First-principles data

Crystal	Symmetry	System	Method	Remark	Result
Ca5P3F	P63/mcm	(10-10) facet, terminated by P over Ca	r2SCAN meta-GGA	-	bulk CBM minus lowest unoccupied surface-state energy 0.43 eV; scalar surface stress ½ Tr f (positive if tensile) -0.6 N/m
C5H4N2O4Zn	P21/c	-	HSE06 hybrid DFT	-	calculated band gap of the monolayer 4.86 eV
KZnPO4	Pna21	(100) surface, ending in half a plane of K over O, Zn, PO, 2 O, 2 O, PO, Zn, O, 2 K and O	r2SCAN meta-GGA	-	bulk CBM minus lowest unoccupied surface-state energy 0.22 eV; scalar surface stress ½ Tr f (positive if tensile) 0.1 N/m
monoclinic zirconium oxide	P21/c	pair made of a titanium-on-zirconium substitution and a strontium-on-zirconium substitution (Ti_Zr–Sr_Zr)	HSE06 hybrid DFT	-	metastable trap level Et − Ev (-1/-2) 1.22 eV; metastable trap depth Ec − Et (-1/-2) 3.99 eV
double perovskite calcium magnesium tungstate	-	oxygen-site vacancy (V_O), 4e (0.26, 0.72, 0.45), under optimal growth conditions for forming this defect	r2SCAN with HSE06 band edges	further charges may be stable	formation energy with the Fermi level at midgap -0.25 eV
Zr3TaC4	Pm-3m	(210) facet, terminated by Zr2C2 over ZrTaC2	r2SCAN meta-GGA	-	electron work function 3.2 eV
Ba2HfSe2S2	I4/mmm	Al on Hf's site	r2SCAN+rVV10 with HSE06 band edges	further charges may be stable	trap level Et − Ev (0/-1) 0.41 eV; trap depth Ec − Et (0/-1) 0.99 eV
Ba2PtGe	R3m	-	r2SCAN+rVV10	-	E_f -0.8 eV per atom